Computed values

At the transition-state theory on optB88-vdW//r2SCAN+rVV10 level, the reaction [C6H5N]H* + Hf(NEtMe)4 → [C6H5N]Hf(NEtMe)3* + HNEtMe (Hf(NEtMe)4 = tetrakis(ethylmethylamido)hafnium) at a full inhibitor layer of aniline (bound by aniline → C6H6N* + ½ H2; 1.9 per nm²) on clean Ru(0001) (1.57 nm² periodic slab, gas held at 10 Pa) (remark: not checked against measurements; with estimated vibrations) shows an Arrhenius parameter E_a for the rate constant from the adsorbed state at 250 °C of 0.49 eV, a log10 of the rate constant from the adsorbed state in s⁻¹ at 250 °C of 5.0, a log k_b (base 10, backward reaction, s⁻¹) at 250 °C of 3.4, a −k_B d ln k_des/d(1/T) of the gaseous product at 250 °C of 0.89 eV, a lg(k_des/s⁻¹) for gaseous product desorption, T = 250 °C of 7.6 and a log10 of the reaction probability at 250 °C of -3.3.

According to transition-state theory on rev-vdW-DF2//r2SCAN+rVV10, the reaction O-H* + HfCl4 → O-HfCl3* + HCl on (2×1)-reconstructed Si(100) with each dimer capped by one OH and one H (OH groups all on the same side of the row) (1.18 nm² periodic slab, gas held at 10 Pa) (remark: this method missed its lab check on sticking probabilities) has an Arrhenius parameter E_a for the rate constant from the adsorbed state at 250 °C of 0.50 eV, a log10 of the rate constant from the adsorbed state in s⁻¹ at 250 °C of 7.7, a log k_b (base 10, backward reaction, s⁻¹) at 250 °C of 11.4 and a log10 of the reaction probability at 250 °C of -0.9.

At the transition-state theory on r2SCAN+rVV10 level, the reaction Ta(NtBu)(NMe2)3 → C10H26N4Ta* + H* (by C-H scission; Ta(NtBu)(NMe2)3 = (tert-butylimido)tris(dimethylamido)tantalum) on clean Mo(110) (1.12 nm² periodic slab, gas held at 10 Pa) (remark: this method missed its lab check on sticking probabilities; crowded by its periodic images; with estimated vibrations) shows an Arrhenius parameter E_a for the rate constant from the adsorbed state at 250 °C of 0.55 eV, a log10 of the first-order pre-exponential factor for reaction of the adsorbed species in s⁻¹ at 250 °C of 13.3, a log10 of the rate constant from the adsorbed state in s⁻¹ at 250 °C of 8.1, a log k_b (base 10, backward reaction, s⁻¹) at 250 °C of -1.3 and a log10 of the reaction probability at 250 °C of 0.0.

At the transition-state theory on HSE06-D3(BJ)//r2SCAN+rVV10 level, the reaction N-H* + Ru(tmm)(CO)3 → N-Ru(CO)3(tmm·H)* (Ru(tmm)(CO)3 = tricarbonyl(trimethylenemethane)ruthenium) on amorphous Si3N4 with 4.3 F and 4.3 NH per nm² (1.16 nm² cell, gas at 10 Pa) (remark: r2SCAN+rVV10 missed its lab check on sticking probabilities; its edge-sharing tetrahedra may be unusually reactive; one patch of a glass that a learned potential made; the saddle may be that of another motion; the slab has a lower form) shows an Arrhenius parameter E_a for the rate constant from the adsorbed state at 250 °C of 1.49 eV, a log10 of the rate constant from the adsorbed state in s⁻¹ at 250 °C of -1.9, a log k_b (base 10, backward reaction, s⁻¹) at 250 °C of 1.7 and a log10 of the site-normalised forward rate (s⁻¹) at 250 °C, reverse step neglected of -8.5.

According to transition-state theory on rev-vdW-DF2//r2SCAN+rVV10, the reaction O-H* + Ru(tmm)(CO)3 → O-Ru(CO)3(tmm·H)* (Ru(tmm)(CO)3 = tricarbonyl(trimethylenemethane)ruthenium) at a full inhibitor layer of pyridine (bound by pyridine + H* → C5H6N*; 1.4 per nm²) on amorphous TiO2 with 4.1 OH per nm² (1.46 nm² cell, gas at 10 Pa) (remark: not checked against measurements; a higher saddle may lie on the way; an unconfirmed saddle; one patch of a glass that a learned potential made; the reference layer relaxed to a lower form; with estimated vibrations) has an Arrhenius parameter E_a for the rate constant from the adsorbed state at 250 °C of 0.99 eV, a log10 of the rate constant from the adsorbed state in s⁻¹ at 250 °C of 3.8, a log k_b (base 10, backward reaction, s⁻¹) at 250 °C of 7.2 and a log10 of the site-normalised forward rate (s⁻¹) at 250 °C, reverse step neglected of -4.8.

At the transition-state theory on rev-vdW-DF2//r2SCAN+rVV10 level, the reaction Zr(NMe2)4 → C8H23N4Zr* + H* (by C-H scission; Zr(NMe2)4 = tetrakis(dimethylamido)zirconium) on clean W(110) (1.13 nm² periodic slab, gas held at 10 Pa) (remark: this method missed its lab check on sticking probabilities) shows an Arrhenius parameter E_a for the rate constant from the adsorbed state at 250 °C of 0.26 eV, a log10 of the rate constant from the adsorbed state in s⁻¹ at 250 °C of 10.7, a log k_b (base 10, backward reaction, s⁻¹) at 250 °C of 1.5 and a log10 of the reaction probability at 250 °C of 0.0.

At the transition-state theory on rev-vdW-DF2//r2SCAN+rVV10 level, the reaction C6H17N2Si* + H2O → SiMe2(NMe2)2 + OH* at a full inhibitor layer of bis(dimethylamino)dimethylsilane (bound by SiMe2(NMe2)2 → SiC6H17N2* + ½ H2; 0.7 per nm²) on clean Co(0001) (1.47 nm² periodic slab, gas held at 10 Pa) (remark: r2SCAN+rVV10 missed its lab check on layers' densities and losses) shows an Arrhenius parameter E_a for the rate constant from the adsorbed state at 250 °C of 0.92 eV, a log10 of the rate constant from the adsorbed state in s⁻¹ at 250 °C of 2.5, a log k_b (base 10, backward reaction, s⁻¹) at 250 °C of -0.5, a −k_B d ln k_des/d(1/T) of the gaseous product at 250 °C of 1.03 eV, a lg(k_des/s⁻¹) for gaseous product desorption, T = 250 °C of 10.5 and a log10 of the reaction probability at 250 °C of -9.7.

At the transition-state theory on ωB97M-V//r2SCAN+rVV10 level, the reaction O-H* + Si2H6 → O-SiH2(SiH3)* + H2 on methylated a-SiO2 (SiOCH model) with 2.8 Si-CH3 and 1.4 OH per nm² (1.45 nm² periodic slab, gas held at 10 Pa) (remark: r2SCAN+rVV10 missed its lab check on sticking probabilities; one patch of a glass that a learned potential made; the slab may have a lower form) shows an Arrhenius parameter E_a for the rate constant from the adsorbed state at 250 °C of 1.63 eV, a log10 of the rate constant from the adsorbed state in s⁻¹ at 250 °C of -4.3, a log k_b (base 10, backward reaction, s⁻¹) at 250 °C of -12.5 and a log10 of the reaction probability at 250 °C of -16.1.

At the transition-state theory on ωB97M-V//r2SCAN+rVV10 level, the reaction O-H* + HfCp(NMe2)3 → O-Hf(C5H5)(NMe2)2* + HNMe2 (HfCp(NMe2)3 = (cyclopentadienyl)tris(dimethylamido)hafnium) at a full inhibitor layer of iodoethane (bound by EtI → C2H5* + I*; 1.7 per nm²) on amorphous HfO2 with 6.7 OH per nm² (1.19 nm² cell, gas at 10 Pa) (remark: not checked against measurements; from a constrained structure, not a true saddle; one patch of a glass that a learned potential made; with estimated vibrations) shows an Arrhenius parameter E_a for the rate constant from the adsorbed state at 250 °C of 0.69 eV, a log10 of the rate constant from the adsorbed state in s⁻¹ at 250 °C of 1.5 and a log10 of the reaction probability at 250 °C of -7.9.

According to transition-state theory on optB88-vdW//r2SCAN+rVV10, the reaction Ru(EtCp)2 → C14H17Ru* + H* (by C-H scission, on the surface's metal atoms; Ru(EtCp)2 = bis(ethylcyclopentadienyl)ruthenium) at a full inhibitor layer of aniline (bound by aniline → C6H6N* + ½ H2; 4.5 per nm²) on clean TiN(100) surface (1.78 nm² periodic slab, gas held at 10 Pa) (remark: not checked against measurements; from a constrained structure, not a true saddle; with estimated vibrations) has an Arrhenius parameter E_a for the rate constant from the adsorbed state at 250 °C of 2.81 eV, a log10 of the rate constant from the adsorbed state in s⁻¹ at 250 °C of -13.5 and a log10 of the reaction probability at 250 °C of -26.1.

According to transition-state theory on optB88-vdW//r2SCAN+rVV10, the reaction O-H* + MoF6 → O-MoF5* + HF on a-WO3 with 4.1 OH/nm² (W native oxide model) (1.46 nm² periodic slab, gas held at 10 Pa) (remark: r2SCAN+rVV10 missed its lab check on sticking probabilities; an upper limit; one patch of a glass that a learned potential made; with estimated vibrations) has an Arrhenius parameter E_a for the rate constant from the adsorbed state at 250 °C of 0.87 eV, a log10 of the rate constant from the adsorbed state in s⁻¹ at 250 °C of 2.4 and a log10 of the reaction probability at 250 °C of -8.4.

At the transition-state theory on rev-vdW-DF2//r2SCAN+rVV10 level, the reaction Ge2H6 → Ge2H5* + H* (with the H going to the surface's N or O, opening one of the surface's Si-N bonds) on amorphous Si2N2O (1.7 NH2/nm², 3.4 OH/nm², 3.4 NH/nm²) (1.18 nm² periodic slab, gas held at 10 Pa) (remark: this method missed its lab check on sticking probabilities; an unconfirmed saddle; its edge-sharing tetrahedra may be unusually reactive; one patch of a glass that a learned potential made; the saddle may be that of another motion; the slab has a lower form; with estimated vibrations) shows an Arrhenius parameter E_a for the rate constant from the adsorbed state at 250 °C of 1.46 eV, a log10 of the rate constant from the adsorbed state in s⁻¹ at 250 °C of -2.9, a log k_b (base 10, backward reaction, s⁻¹) at 250 °C of 2.6 and a log10 of the site-normalised forward rate (s⁻¹) at 250 °C, reverse step neglected of -11.7.

At the transition-state theory on r2SCAN+rVV10 level, the reaction C2H3O2* + H2 → AcOH + H* at a full inhibitor layer of acetic acid (bound by AcOH → C2H3O2* + ½ H2; 6.7 per nm²) on clean Cu(111) (1.48 nm² periodic slab, gas held at 10 Pa) (remark: this method missed its lab check on layers' densities and losses; a higher saddle may lie on the way; other bonds change too) shows an Arrhenius parameter E_a for the rate constant from the adsorbed state at 250 °C of 0.68 eV, a log10 of the first-order pre-exponential factor for reaction of the adsorbed species in s⁻¹ at 250 °C of 11.6, a log10 of the rate constant from the adsorbed state in s⁻¹ at 250 °C of 5.1, a log k_b (base 10, backward reaction, s⁻¹) at 250 °C of 8.3 and a log10 of the reaction probability at 250 °C of -9.6.

At the transition-state theory on optB88-vdW//r2SCAN+rVV10 level, the reaction O-H* + Hf(NMe2)4 → O-Hf(NMe2)3* + HNMe2 (Hf(NMe2)4 = tetrakis(dimethylamido)hafnium) at a full inhibitor layer of 3-hexyne (bound by hexyne + H* → C6H11*; 2.8 per nm²), less one molecule per cell, on Cu2O(100) with 5.6 bridging OH per 100 Å² (model for the native oxide on copper) (1.43 nm² periodic slab, gas held at 10 Pa) (remark: not checked against measurements; with estimated vibrations) shows an Arrhenius parameter E_a for the rate constant from the adsorbed state at 250 °C of 0.59 eV, a log10 of the rate constant from the adsorbed state in s⁻¹ at 250 °C of 2.9, a log k_b (base 10, backward reaction, s⁻¹) at 250 °C of 4.7 and a log10 of the reaction probability at 250 °C of -7.0.

At the transition-state theory on HSE06-D3(BJ)//r2SCAN+rVV10 level, the reaction Mo(cht)(CO)3 → Mo(cht)(CO)2* + CO (Mo(cht)(CO)3 = tricarbonyl(cycloheptatriene)molybdenum) on OH-terminated amorphous Al2O3 (7.2 OH nm⁻²) (1.11 nm² periodic slab, gas held at 10 Pa) (remark: r2SCAN+rVV10 missed its lab check on sticking probabilities; one patch of a glass that a learned potential made; the slab has a lower form) shows an Arrhenius parameter E_a for the rate constant from the adsorbed state at 250 °C of 1.45 eV, a log10 of the rate constant from the adsorbed state in s⁻¹ at 250 °C of -1.2, a log k_b (base 10, backward reaction, s⁻¹) at 250 °C of 5.4 and a log10 of the reaction probability at 250 °C of -9.6.

At the transition-state theory on r2SCAN+rVV10 level, the reaction PH3 → PH2* + H* on clean (100) surface of Si0.5Ge0.5 with p(2×2) ordering of buckled dimers (1.22 nm² periodic slab, gas held at 10 Pa) (remark: this method missed its lab check on sticking probabilities; a lower path may exist; one random arrangement of the alloy) shows an Arrhenius parameter E_a for the rate constant from the adsorbed state at 250 °C of 0.41 eV, a log10 of the first-order pre-exponential factor for reaction of the adsorbed species in s⁻¹ at 250 °C of 12.5, a log10 of the rate constant from the adsorbed state in s⁻¹ at 250 °C of 8.6, a log k_b (base 10, backward reaction, s⁻¹) at 250 °C of 4.3 and a log10 of the site-normalised forward rate (s⁻¹) at 250 °C, reverse step neglected of 4.6.